{"compound": "WVS4", "space_group": "P-6m2", "system": "+4.5% shear strain between [0001] and [11-20]", "method": "PBEsol", "DOS within ~0.2 eV of EF [states/eV per atom]": 0.421, "spin polarisation near the Fermi level [%]": -22.65, "highest spin moment of any atom [μ_B]": 0.412}
{"compound": "Zr₃VC₄ (zirconium vanadium carbide)", "space_group": "Pm-3m", "system": "ε_biax = +2% in the (110) plane, all other strains zero", "method": "PBEsol", "DOS within ~0.2 eV of EF [states/eV per atom]": 0.358, "elastic strain energy [meV/atom]": 16.54, "mean in-plane normal stress in the tension-positive convention [GPa]": 10.97}
{"compound": "CrNbSe₄ (chromium niobium selenide)", "space_group": "P-6m2", "method": "MS2", "remark": "doubtful", "DOS within ~0.2 eV of EF [states/eV per atom]": 0.487}
{"compound": "TaS₂ (tantalum sulfide)", "system": "free-standing 2D crystal", "method": "PBEsol", "DOS within ~0.2 eV of EF [states/eV per atom]": 0.735, "average two-dimensional elastic modulus E2D [N/m]": 107.1}